{"compound": "Au2PbSb2", "space_group": "Cmcm", "method": "PBE", "cell length a [angstrom]": 3.919, "unit-cell edge length b [angstrom]": 12.51, "unit-cell edge length c [angstrom]": 13.07, "calculated density [g/cc]": 8.757, "average nearest-neighbor distance [angstrom]": 2.664}
{"compound": "LaSc4InN6", "space_group": "C2/m", "method": "rSCAN", "computed band gap Eg [eV]": 1.26}